Hf0.5Zr0.5O2:Ba (Pca2₁, 3.12% cation-site substitution, 1.56% of O sites vacant for charge balance), clamped to the polar phase's (001) plane at -3% biaxial strain, in its own lowest orientation, one quasi-random Zr16Hf15BaO63 cell by r²SCAN+rVV10 → mean Bader charge of Ba 1.53 e, mean Bader charge of Hf 2.72 e, mean Bader charge of Zr 2.68 e, mean Bader charge of O -1.35 e
Hf0.25Zr0.75O2:Ba (Pca2₁, 3.12% cation-site substitution, 1.56% of O sites vacant for charge balance), stress-free, one quasi-random Zr24Hf7BaO63 cell by r²SCAN+rVV10 → mean Bader charge of Ba 1.53 e, mean Bader charge of Zr 2.68 e, mean Bader charge of Hf 2.73 e, mean Bader charge of O -1.35 e